{"compound": "titanium monosulfide", "space_group": "P63/mmc, No. 194", "system": "+2.25% (0001) biaxial strain, out-of-plane dimension fixed", "method": "PW91", "density of states N(E) averaged over approximately EF ± 0.2 eV [states/eV per atom]": 0.663, "average Fermi velocity [10⁵ m/s]": 2.704}
{"compound": "Mn2CoPdNi4", "space_group": "Pmmm, No. 47", "system": "at the lattice parameters of Mn2PtPdNi4", "method": "PBEsol", "density of states N(E) averaged over approximately EF ± 0.2 eV [states/eV per atom]": 1.110, "spin polarization near the Fermi level [%]": 0.13, "largest atomic spin magnetic moment [μ_B]": 3.248}
{"compound": "NiAuSn8", "space_group": "C222, No. 21", "system": "(001)-plane biaxial strain: +1%", "method": "PBEsol", "density of states N(E) averaged over approximately EF ± 0.2 eV [states/eV per atom]": 0.409, "average in-plane normal stress (+ tensile, − compressive) [GPa]": 1.253}
{"compound": "cubic CaNbO3", "method": "PBEsol", "density of states N(E) averaged over approximately EF ± 0.2 eV [states/eV per atom]": 0.234, "shear modulus (VRH average) [GPa]": 66.48, "E_VRH [GPa]": 178.9, "stiffness matrix element C11 [GPa]": 391.8, "stiffness matrix element C12 [GPa]": 93.37, "stiffness matrix element C44 [GPa]": 36.00}
{"compound": "ordered TiSe0.5Te1.5", "space_group": "P3m1, No. 156", "method": "PBE+D3(BJ)", "remark": "doubtful", "density of states N(E) averaged over approximately EF ± 0.2 eV [states/eV per atom]": 0.468}
{"compound": "Pt4Pd2Ge3", "space_group": "Amm2, No. 38", "system": "at the lattice parameters of Pt4Ni2Ge3", "method": "optB88-vdW", "density of states N(E) averaged over approximately EF ± 0.2 eV [states/eV per atom]": 0.255}
{"compound": "HfZr2N3", "space_group": "P-3m1, No. 164", "method": "PBE", "density of states N(E) averaged over approximately EF ± 0.2 eV [states/eV per atom]": 0.303}
{"compound": "Ga2NP", "space_group": "P3m1, No. 156", "system": "pressure: 5 GPa", "method": "PBEsol", "density of states N(E) averaged over approximately EF ± 0.2 eV [states/eV per atom]": 0.080}